Computed values

DFT (PBEsol) run on Na2O (space group Fm-3m) (remark: doubtful) finished: hole effective mass mh* harmonically averaged over directions = 4.809 mₑ